DFT results

Calculations on K3PtP2 (C2/c) with r2SCAN+rVV10 yield a colour CIELAB (L*) of 57, a colour CIELAB (a*) of 3, a colour CIELAB (b*) of 1 and a colour CIELAB (C*) of 3.